Computed values

the reaction cyclo[C(C(C)(CH2))CH(O)CC(C)CHCH]* → CH2C(C)CCHCHC(C)CCHO* on Ru(0001) by rev-vdW-DF2 → TS bond distance of the cleaving C–C bond 1.83 Å, magnitude of the imaginary vibrational wavenumber at the saddle point, slab kept rigid 397 1/cm, q_ads(TS), net Bader charge -2.08 e, ΔZPE‡ (forward) -0.11 eV
O interstitial at the 48.9° asymmetric Σ51 (1 -4 0)/(-10 -2 7) grain boundary in bcc Mo, MLFF-screened site, rank 89 out of 121 counting from the most stable, areal solute concentration 0.81 atoms/nm² by r²SCAN + Landauer transport (remark: this method missed its lab check on pure metals' clean boundaries) → excess specific resistance relative to the clean boundary 0.026 fΩ m², area-specific resistance 1.05 fΩ m², average reflection probability R for electrons incident from the (1 -4 0) grain 57.0 %, average reflection probability R for electrons incident from the (-10 -2 7) grain 54.8 %, ballistic Landauer conductance per unit area 0.5348 ×10¹⁵ S/m²
amorphous In-Ga-Zn oxide (In:Ga:Zn = 2:1:2), O atom (bonded to 2 In and 1 Zn; 3.11 Å from the defect) at an O vacancy (charge 0; the missing O was bonded to 1 In, 1 Ga and 1 Zn; nearest metals Zn at 1.7 Å, In at 1.8 Å, Ga at 2.4 Å, Zn at 2.9 Å and In at 3.2 Å) by r2SCAN (remark: such values missed their lab check; a learned potential made the glass) → electric quadrupole coupling constant C_Q of the O-17 nucleus 3.79 MHz, electric field gradient asymmetry parameter 0.85
diamond-cubic Ge, Sb_Ge–N_Ge complex, at the experimental lattice parameters, charge state 0, C_3v symmetry by PBEsol → mean bond length d_N–Ge from the defect N to its 3 nearest Ge atoms (64-atom host supercell, 1×1×1 k-mesh) 1.956 Å